Computed values

| Crystal | Space group | System | Method | Remark | Result |
|---|---|---|---|---|---|
| ScTiTe4 | P2/m | - | r2SCAN+rVV10 | - | computed E_g (monolayer) 0.00 eV |
| antifluorite sodium selenide | - | Cu interstitial | HSE06 | - | transition level ε(2+/+) measured from the VBM 0.41 eV; transition level ε(2+/+) measured down from the CBM 2.63 eV |
| La6OsI10(010) | P-1 | terminated by I over I and LaI | r2SCAN+rVV10 | - | computed E_g(surface) 0.32 eV |
| SrCuScS3 | Cmcm | N on the S site, 4c site at fractional coordinates (0, 0.93, 0.25), growth optimized for forming this defect | r2SCAN with HSE06 band edges | - | formation energy with the Fermi level at midgap 2.18 eV |
| Rb2In3(110) | I4/mmm | terminated by In over RbIn, from the bulk band edges | HSE06 | - | CBM depth below vacuum 2.83 eV |
| Sr3Ga2As4(10-1) | C2/c | terminated by Ga over As, from the bulk band edges | HSE06 | - | ionization energy 3.76 eV |
| potassium metatitanate | Cmcm | missing K atom, under the most favorable growth conditions for the defect | r2SCAN with HSE06 band edges | further charges may be stable | charge-state 0 formation energy (E_F at the VB maximum) 1.53 eV; charge-state -1 formation energy (E_F at the VB maximum) 2.51 eV |
| CsAgBr2(001) | Cmcm | terminated by CsAgBr2 over CsAgBr2 | r2SCAN+rVV10 | - | specific surface energy 0.24 J m⁻² |
| Cs5U2S4ICl8 | Immm | neutral missing S atom, S-rich regime | r2SCAN+rVV10 | - | defect formation energy without geometry optimisation 1.33 eV; net magnetic moment change Δμ 0.0 Bohr magnetons |
| gamma-magnesium orthogermanate | - | Al on the Ge site | r2SCAN with HSE06 band edges | further charges may be stable | 0–0 transition energy for electron capture starting from charge state 0 3.37 eV; E_rel (e⁻ capture at q = 0) 1.32 eV; average phonon energy for electron capture in charge state 0 65 meV; lower limit on the Huang–Rhys factor for electron capture by a center of charge 0 20.4; classical electron capture barrier for charge state 0 0.80 eV; photoluminescence peak energy for radiative recombination of a conduction-band electron with the defect in charge state 0 2.05 eV |
| LaZn2(101) | Imma | terminated by half a plane of Zn over 2 Zn | r2SCAN | - | work function 3.95 eV |
| Fe2Ni(010) | Cmcm | terminated by FeNi over 2 Fe | r2SCAN | - | specific surface energy 2.35 J m⁻² |
| Ni(BF4)F(100) | C2/c | terminated by F over NiBF3 | r2SCAN+U | - | on-site magnetic moment μ of the outermost Ni atoms 1.72 Bohr magnetons |
| GeSi2As3 | C2/m | S on the As site, most favourable growth environment for this defect, position 4i, (x, y, z) = (0.33, 0, 0.33) | r2SCAN+rVV10 with HSE06 band edges | - | charge-state +1 formation energy (E_F at the VB maximum) 0.51 eV; charge-state 0 formation energy (E_F at the VB maximum) 1.72 eV; charge-state -1 formation energy (E_F at the VB maximum) 2.99 eV |
| DyNi2Ge2(103) | I4/mmm | terminated by Ni over Ge | r2SCAN | - | work function 4.24 eV |
| rubidium hypophosphite(100) | Pnma | terminated by H over RbPO2 | r2SCAN | - | outward displacement of the outermost H atoms relative to the slab centre -0.04 Å |